the reaction CH3C(CH)NCHC* → CH3C(CH)N* + CHC* on Si-terminated CoSi2(111) was studied in harmonic transition-state theory on optB88-vdW//rev-vdW-DF2 (remark: the same calculation in rev-vdW-DF2 missed its lab check on barriers), where its log10 of the forward rate constant in s⁻¹ (200 °C) equals 0.5, its log10 of the forward rate constant in s⁻¹ (300 °C) equals 3.0, its log10 of the forward rate constant in s⁻¹ (400 °C) equals 4.7 and its log10 of the backward rate constant in s⁻¹ (300 °C, per site at unit coverages) equals 4.1.